DFT results

* SrMgBiF (strontium magnesium bismuth fluoride) in P4/nmm, #129, at 300 K: r²SCAN+rVV10 phonon frequency below which 50% of the heat is carried 46 cm⁻¹, phonon frequency below which 90% of the heat is carried 201 cm⁻¹
* ordered BaSe₀.₂₅S₀.₇₅ in P2/m, #10, at 600 K: r²SCAN+rVV10 phonon frequency below which 50% of the heat is carried 44 cm⁻¹, phonon frequency below which 90% of the heat is carried 100 cm⁻¹
* Bi₂Sb₂Se₃Te₃ in R3m, #160, at 300 K: r²SCAN+rVV10 phonon frequency below which 50% of the heat is carried 28 cm⁻¹, phonon frequency below which 90% of the heat is carried 94 cm⁻¹
* Ba₃NbF₁₀ (barium niobium fluoride) in Cmcm, #63, at 300 K: r²SCAN phonon frequency below which 50% of the heat is carried 44 cm⁻¹, phonon frequency below which 90% of the heat is carried 321 cm⁻¹
* MnTa2Se4 in C2/m, at 300 K: r²SCAN phonon frequency below which 50% of the heat is carried 51 cm⁻¹, phonon frequency below which 90% of the heat is carried 130 cm⁻¹
* intermetallic TiAl₃ in I4/mmm, #139, at 600 K: r²SCAN phonon frequency below which 50% of the heat is carried 196 cm⁻¹, phonon frequency below which 90% of the heat is carried 293 cm⁻¹
* LiLaTiO4 in P4/nmm, at 600 K: r²SCAN phonon frequency below which 50% of the heat is carried 90 cm⁻¹, phonon frequency below which 90% of the heat is carried 394 cm⁻¹
* GaPS₂Se₂ in P1, #1, at 600 K: r²SCAN+rVV10 phonon frequency below which 50% of the heat is carried 41 cm⁻¹, phonon frequency below which 90% of the heat is carried 82 cm⁻¹